tetragonal Sr₂Pd₃Sn₄Ge (P4̄m2, No. 115) was studied in r2SCAN meta-GGA, where its DOS at the Fermi level (SOC included) equals 0.38 per eV per atom. Within r2SCAN meta-GGA, hexagonal SnNb₃S₆ (P6₃/mcm, No. 193) is found to have a DOS at the Fermi level (SOC included) of 0.29 per eV per atom.